Calculated properties

NiPtCo2 (space group #47), Zn_Pt, 25% Zn substitution by DFT (PBEsol) → lattice constant a 2.534 Å, lattice constant b 3.602 Å, lattice constant c 5.070 Å, mean distance from the doped site to its 12 nearest neighbours 2.565 Å, change in volume per atom -1.515 %